Calculated properties

NaICl₂ (P6₃/mmc); HSE06+SOC; theoretical widest gap near the Fermi level: 2.186 eV; theoretical gap between filled and empty levels: 2.186 eV
La2Au6Al (P-3m1), neutral Au interstitial, 27-atom cell; r2SCAN; largest shift of a host atom: 0.557 Å
Mg₂Rh (P6̄2m), In_Mg center (12-fold site), sublattice concentration 1/18; r2SCAN; lattice constant a: 7.475 Å; lattice constant c: 3.143 Å; mean distance from the doped site to its 12 nearest neighbours: 2.931 Å; change in volume per atom: 0.752 %
ThFe₂Ge₂ (I4/mmm), Va_Th× center, relative to the pure elements, supercell of 25 atoms; AM05 (remark: doubtful: it includes the strain energy of another functional's geometry); defect formation energy: 5.13 eV
(001)-oriented MgScZn₃ surface (Cmcm), thickness t = 4.3 Å; MACE-MPA-0 (machine-learned potential); surface energy: 1.03 J/m²
La₉In₃O₂ (P3̄m1), Va_O× center, 28-site supercell; r2SCAN; density of states within about 0.4 eV of the Fermi level: 0.980 states/eV per atom
(100)-oriented GeSiC surface (I4₁md), thickness t = 10.0 Å; LDA; density of states within about 0.2 eV of the Fermi level: 0.258 states/eV per atom
Pt₃TeS₅, isolated sheet; HSE06 (remark: doubtful); ionization potential: 5.81 eV
NbS2H (R3m); LDA; mean electron mass: 0.67 electron masses
MgPt₈ (I4/mmm), Ni_Pt center (next to 1 Mg and 11 Pt), sublattice concentration 1/24; PET-OMat-S (machine-learned potential); substitution energy: 0.14 eV
ZrSn₂S₆ (P3̄1m), isolated sheet, 2 layers thick; GW (G0W0 from PBE); theoretical smallest direct gap: 2.186 eV
(100)-oriented Tl₂PdHgCl₆ surface (C2/m), thickness t = 10.3 Å; HSE06; electron affinity: 3.86 eV